Computed values

HSE06 gives a random alloy of Ba4NbTaO9 (P63/m) a calculated bandgap of 5.3 eV.